DFT results

Li$_4$SO$_3$H$_4$ in Pm was studied in r2SCAN meta-GGA, where its average electron effective mass equals 0.53 m_e.
Within GGA-PBEsol, Ba3Sr3B2P2O6 in P-6m2 is found to have an average electron effective mass of 0.94 m_e.